Q: What does PBEsol on r²SCAN geometries give for amorphous W2C with one W atom replaced by Be (site-averaged) (remark: not checked against measurements; a learned potential made the glass)?
A: The substitutional formation energy referenced to bulk Be and bulk W is 0.24 eV.